PBE predicts that the HfO5Y2(001) surface (Cmcm, #63) (t_film = 5.4 Å) has a mean distance to the nearest neighbour of 2.074 Å, a distance between the film's outermost nuclei of 3.565 Å and a shortest distance between two atoms of 1.985 Å. PBE gives the HfNZr(100) surface (Pmn21, #31) (t_film = 4.9 Å) a density of states within about 0.2 eV of the Fermi level of 0.899 states/eV per atom. r²SCAN predicts that a 2D slab of GaInSe2 (remark: doubtful) has an electron affinity of 4.10 eV. r²SCAN predicts that a lead dopant on a zirconium site in HfN2Zr (P-1, #2) (site fraction 1/8) has a lattice constant a of 3.243 Å, a lattice constant b of 5.614 Å, a lattice constant c of 5.670 Å, a mean distance from the doped site to its 6 nearest neighbours of 2.486 Å and a change in volume per atom of 2.699 %. HSE06@PBE predicts that a 2D slab of rhombohedral bismuth(III) selenide (R-3m, #166) (2-layer stack) has an electron affinity of 4.92 eV. PBE predicts that NiZnSb (F-43m) (remark: doubtful: it includes the strain energy of another functional's geometry) has an energy of formation of -0.08 eV/atom. optB88-vdW gives a niobium dopant on a molybdenum site in MoS2Te2W (P-6m2, #187) (site fraction 1/4) a substitution energy of -1.54 eV. MACE-MPA-0 (machine-learned potential) gives AgAuNi4Sn4 (Pm) an energy of formation of -0.17 eV/atom.